r2SCAN with spin-orbit coupling run on Au2(SeO3)2(SeO4) (Cmc21) finished: r²SCAN spin-splitting energy ΔE at the VBM = 9 meV, r2SCAN k-linear spin-splitting coefficient at the VBM = 0.11 eV Å, Rashba contribution to the spin texture at the valence band edge (r2SCAN) = 70 %, proportion of spin along one axis at the top of the valence band (r2SCAN meta-GGA) = 96 %, overall single-axis fraction of the VBM spin texture (r2SCAN) = 96 %
r2SCAN with spin-orbit coupling run on Cs2HfI6 (Fm-3m) finished: r²SCAN spin-splitting energy ΔE at the VBM = 0.000 meV, r2SCAN k-linear spin-splitting coefficient at the VBM = 0.00 eV Å, Rashba contribution to the spin texture at the valence band edge (r2SCAN) = 0.00 %, CB-edge spin splitting Δc from r2SCAN = 0.000 meV, linear spin-splitting coefficient at the conduction band minimum (r2SCAN) = 0.00 eV Å
r2SCAN with spin-orbit coupling run on AgMg2AlSe4 (Pmn21) finished: r²SCAN spin-splitting energy ΔE at the VBM = 0.000 meV, r2SCAN k-linear spin-splitting coefficient at the VBM = 0.07 eV Å, Rashba contribution to the spin texture at the valence band edge (r2SCAN) = 20 %, proportion of spin along one axis at the top of the valence band (r2SCAN meta-GGA) = 90 %, overall single-axis fraction of the VBM spin texture (r2SCAN) = 84 %